Task: estimate the r2SCAN ΔSCF result for an In atom (neighbours O at 2.12, 2.18, 2.19, 2.28 and 2.50 Å; H at 1.83 Å; nearest metal Ga at 2.92 Å; 1.83 Å from the defect) at interstitial H (charge -1; as H on metal; nearest metals In at 1.8 Å, Zn at 2.0 Å, Zn at 2.4 Å, Zn at 2.5 Å and In at 3.2 Å) in low-density a-InGaZnO4 (ρ = 5.24 g/cm³) (remark: not checked against measurements; a learned potential made the glass; usually not the lowest form at this charge; without the cell's charged background, about 0.2 eV higher per unit of positive charge).
Answer: In 3d chemical shift in binding energy, referenced to the average of all In sites in the defect-free film -0.29 eV